{"compound": "near-interface V_O–F complex for SiO2 on polar-face 4H-SiC", "system": "2.6 Å deep in amorphous SiO2 measured from interface 1, SiO2 on the (0001) Si face of 4H-SiC", "method": "TASK", "remark": "one site in one model; the passivant doesn't stay bonded at the defect; a nearby site is lower; a lower state of another sort isn't counted; the same calculation in HSE06 missed its lab check", "+1/0 CTL referenced to the 4H-SiC VBM [eV]": 1.36, "0/-1 CTL referenced to the 4H-SiC VBM [eV]": 2.18}